DFT results

* amorphous HfO2 with 6.7 OH per nm², reaction O-H* + HfCl4 → O-HfCl3* + HCl at a full inhibitor layer of FC6H4NH2 (bound by FC6H4NH2 + OH* → C6H5NF* + H2O; 3.3 per nm²), 1.19 nm² cell, gas at 10 Pa: transition-state theory on rev-vdW-DF2//r2SCAN+rVV10 (remark: not checked against measurements; from a constrained structure, not a true saddle; one patch of a glass that a learned potential made; the top may be a constrained point on the way into the layer; with estimated vibrations) log10 of the net rate per site in s⁻¹, ignoring competing reactions (150 °C) 1.1, log10 of the net rate per site in s⁻¹, ignoring competing reactions (250 °C) 0.7, log10 of the net rate per site in s⁻¹, ignoring competing reactions (350 °C) 0.6
* dehydrated surface of amorphous SiO2 bearing strained, exposed Si centers and 1.4 free OH groups per square nanometer, reaction O-H* + Hf(MeCp)2Me(OMe) → O-Hf(MeCp)2Me* + MeOH (Hf(MeCp)2Me(OMe) = methoxo(methyl)bis(methylcyclopentadienyl)hafnium), 1.45 nm² cell, gas at 10 Pa: transition-state theory on rev-vdW-DF2//r2SCAN+rVV10 (remark: this method missed its lab check on sticking probabilities; one patch of a glass that a learned potential made; the slab has a lower form; with estimated vibrations) log10 of the net rate per site in s⁻¹, ignoring competing reactions (150 °C) -1.4, log10 of the net rate per site in s⁻¹, ignoring competing reactions (250 °C) -0.6, log10 of the net rate per site in s⁻¹, ignoring competing reactions (350 °C) -1.3, log10 of the net rate per site in s⁻¹, ignoring competing reactions (450 °C) -1.8
* clean Cu(111), reaction [C8H20NSi]* + Ru(EtCp)2 → EtCp* + [C8H20NSi]Ru(EtCp)* (Ru(EtCp)2 = bis(ethylcyclopentadienyl)ruthenium) at a full inhibitor layer of butyl(dimethylamino)dimethylsilane (bound by SiMe2(nBu)(NMe2) → SiC8H20N* + ½ H2; 1.3 per nm²), less one molecule per cell,, 1.48 nm² cell, gas at 10 Pa: transition-state theory on r2SCAN+rVV10 (remark: not checked against measurements; from a constrained structure, not a true saddle; the final products' energy is unknown; with estimated vibrations) log10 of the net rate per site in s⁻¹, ignoring competing reactions (150 °C) -44.4, log10 of the net rate per site in s⁻¹, ignoring competing reactions (250 °C) -36.0, log10 of the net rate per site in s⁻¹, ignoring competing reactions (350 °C) -30.3
* TiN (100), bare, reaction [C4H9S]* + ZrCp(NMe2)3 → NMe2* + [C4H9S]Zr(C5H5)(NMe2)2 (ZrCp(NMe2)3 = (cyclopentadienyl)tris(dimethylamido)zirconium) at a full inhibitor layer of butanethiol (bound by BuSH → C4H9S* + ½ H2; 5.6 per nm²), less one molecule per cell,, 1.78 nm² cell, gas at 10 Pa: transition-state theory on r2SCAN+rVV10 (remark: not checked against measurements; from a constrained structure, not a true saddle; its electronic state is in doubt; the final products' energy is unknown; the reference layer relaxed to a lower form; with estimated vibrations) log10 of the net rate per site in s⁻¹, ignoring competing reactions (150 °C) -53.9, log10 of the net rate per site in s⁻¹, ignoring competing reactions (250 °C) -44.9, log10 of the net rate per site in s⁻¹, ignoring competing reactions (350 °C) -38.8
* clean W(110), reaction C6H9* + H2O → BuCCH + OH* at a full inhibitor layer of 1-hexyne (bound by BuCCH → C6H9* + ½ H2; 5.4 per nm²), 1.48 nm² cell, gas at 10 Pa: transition-state theory on optB88-vdW//r2SCAN+rVV10 (remark: r2SCAN+rVV10 missed its lab check on layers' densities and losses; the loss may only thin the layer; with estimated vibrations) log10 of the net rate per site in s⁻¹, ignoring competing reactions (150 °C) -28.0, log10 of the net rate per site in s⁻¹, ignoring competing reactions (250 °C) -18.8, log10 of the net rate per site in s⁻¹, ignoring competing reactions (350 °C) -13.7, log10 of the net rate per site in s⁻¹, ignoring competing reactions (450 °C) -10.8
* clean Ru(0001), reaction CoCp2 → C10H9Co* + H* (by C-H scission; CoCp2 = bis(cyclopentadienyl)cobalt) at a full inhibitor layer of butanethiol (bound by BuSH → C4H9S* + ½ H2; 5.7 per nm²), less one molecule per cell,, 1.57 nm² cell, gas at 10 Pa: transition-state theory on optB88-vdW//r2SCAN+rVV10 (remark: not checked against measurements; assumes that the H is carried off; the inhibitors move aside, over an unknown barrier; with estimated vibrations) log10 of the net rate per site in s⁻¹, ignoring competing reactions (150 °C) -4.2, log10 of the net rate per site in s⁻¹, ignoring competing reactions (250 °C) -3.6, log10 of the net rate per site in s⁻¹, ignoring competing reactions (350 °C) -3.1